Calculated properties

near-interface V_Si for SiO2 on polar-face 4H-SiC (model 4), site bound to 4 C in 4H-SiC, 6.4 Å from interface 2, where its (000-1) carbon face meets SiO2
functional: r2SCAN meta-GGA
remark: one site in one model; the defect moves or rebonds away from this site; a broken-symmetry spin state; the same calculation in HSE06 missed its lab check
effective electron correlation energy, U_eff, of the defect in charge state +1: 0.73 eV
effective electron correlation energy, U_eff, of the defect in charge state 0: -0.36 eV
effective electron correlation energy, U_eff, of the defect in charge state -1: 0.83 eV